Simulation summary

We ran DFT-HSE06 on LiSnAs in R-3m and found that its computed band gap is 0.0 eV. We ran WC on SrZnCdF6 in P312 (remark: doubtful) and found that its directional harmonic mean hole mass ⟨1/mh*⟩⁻¹ is 4.243 m_0.